Simulation summary

Calculations on one impact of a neutral 5 eV O atom on reconstructed a-SiO₂ surface with F (at normal incidence, lateral offsets 0.56 Å from F (1.4 Å down from the top) and 0.92 Å from Si (2.3 Å down from the top), surface at 0 K) with r²SCAN molecular dynamics (remark: one trajectory, not a mean; a learned potential made the glass) yield a greatest depth of the O (below the host's highest atom, negative above it) of 1.50 Å, a closest approach of the projectile to any F atom of 1.24 Å, a closest approach of the projectile to any O atom of 2.11 Å and a closest approach of the projectile to any Si atom of 1.48 Å.